Calculated properties

Formula  Case  Method  Remark  Result
Al(EtCp)Cl2 adsorbed on Al/Ru-terminated RuAl(110)  -  rev-vdW-DF2  an adsorbate's ring lies on the surface, and has nearly left its metal  change in zero-point vibrational energy (ZPVE) upon adsorption -0.08 eV; Bader net charge Q_ads -0.52 e; work function shift on adsorption at 1 adsorbate per 1.77 nm² -0.37 eV; highest adsorbate normal-mode frequency (harmonic approximation) 3076 1/cm
vacant O site near the interface of orthorhombic-phase HfO2(100) on amorphous SiO2  distance into orthorhombic HfO2 from interface 2: 1.8 Å, site with 3 Hf bonds  HSE06  one site in one model; not converged with the cell's size; this method missed its lab check  ε_vert(+1 → 0) − E_VBM(orthorhombic HfO2) 5.21 eV; reorganization energy in the final charge state, q = +1 → 0 1.17 eV; ε_vert(0 → +1) − E_VBM(orthorhombic HfO2) 2.83 eV; reorganization energy in the final charge state, q = 0 → +1 1.20 eV; configuration-coordinate difference ΔQ between the +1 and 0 charge states 3.8 amu^½ Å